Computed values

Compound  Functional  Remark  Result
amorphous Ge-S-Se (40 at.% S and 18 at.% Se, balance Ge)  r2SCAN+rVV10  a learned potential made the glass  density ρ 3.714 g/cm³; Young's modulus (Y) 25.6 GPa; CN_avg 2.79; mean bond length ⟨d⟩ 2.334 Å; ΔEf -0.204 eV/atom
amorphous Zr48Al31Hf21 oxynitride with 29% N  r2SCAN with HSE06's shift  a learned potential made the glass  computed Tauc-plot optical bandgap 3.52 eV; index of refraction at 633 nm 2.280